crystal	space group	system	functional	result	lab value
ordered HgTe0.5Se0.5	P-4m2	-	r²SCAN	highest zone-centre vibration of the computed cell 154.7 cm⁻¹; energy of mixing from HgTe and HgSe in the F-43m structure 11.56 meV/atom	-
Ni2HfLaGe2	P-3m1	on the lattice of LaTiNi2Ge2	r²SCAN	resistivity from phonons at 300 K (in the basal plane) 39.62 μΩ cm; resistivity from phonons at 300 K (along c) 45.74 μΩ cm; electron-phonon coupling constant λ 0.473; electrons' mean free path at 300 K 5.333 nm	-
Hf2TiCoV4Ge4	Amm2	at 5 GPa	GGA-PBEsol	volume 14.7 Å³ per atom	-
VZn3	Cmcm	-	LDA	density of states within about 0.2 eV of the Fermi level 0.701 states/eV per atom; spin polarisation near the Fermi level -16.39 %; largest spin moment on one atom 0.508 μB	-
GaAuTe2	I-42d	+2.4% uniaxial strain along [110]	r²SCAN	lowest optical phonon at the zone centre (negative if imaginary) 16.66 cm⁻¹	-
ZrTiS4	P-3m1	-1.5% biaxial strain in the (0001) plane	rev-vdW-DF2	energy relative to the unstrained cell 4.923 meV/atom; mean in-plane stress, positive in tension -2.588 GPa	-
Ba5Sb4O15	P-3m1	-	r²SCAN	density 6.787 g/cm³; mean distance to the nearest neighbour 2.108 Å; lattice constant a 5.807 Å; lattice constant c 11.84 Å; mean distance from the Sb site to its first shell of neighbours 1.976 Å	-
In2RhAu	P4/mmm	-	r2SCAN+rVV10+SOC	volume 17.7 Å³ per atom	-
MoPt	Pmma	-0.8% biaxial strain in the (010) plane	GGA-PBEsol	density of states within about 0.2 eV of the Fermi level 0.750 states/eV per atom; mean Fermi velocity 3.628 10⁵ m/s; energy relative to the unstrained cell 3.917 meV/atom; mean in-plane stress, positive in tension -5.178 GPa	-
Be2RbBO3F2	R32	-	r2SCAN+D3(BJ)	lowest optical phonon at the zone centre (negative if imaginary) 77.28 cm⁻¹; mean electronic relative permittivity 2.184; long-wavelength refractive index (mean over directions) 1.478; birefringence (extraordinary less ordinary index) -0.072	size of the birefringence 0.0751 (single crystal, at 546 nm)
SnGaCa2	Amm2	-	r²SCAN	electron-phonon coupling constant λ 0.201; electrons' mean free path at 300 K 10.59 nm	-
ordered Hg0.25Cd0.75Te	Pmm2	-	optB86b-vdW	computed smallest direct gap 0.162 eV	Hg0.25Cd0.75Te (alloy, F-43m): optical gap 1.15 eV (film, electrodeposited as x = 0.72, annealed at 300 C with Hg loss, optical absorption)
Ti2AlN	P63/mmc	+2% uniaxial strain along [1-100]	MACE-MPA-0 (machine-learned potential)	energy relative to the unstrained cell 4.246 meV/atom; uniaxial stress, positive in tension 5.107 GPa	-
Ru2PtTi	P4/mmm	-	SOGGA	bulk modulus 287 GPa	-
CaIn2SnO6	R3	at 9 GPa	HISS	computed smallest direct gap 4.905 eV	-
HfPtSe3Te	P3m1	+1.5% biaxial strain in the (0001) plane, other dimensions held	LDA+SOC	density of states within about 0.2 eV of the Fermi level 0.221 states/eV per atom	-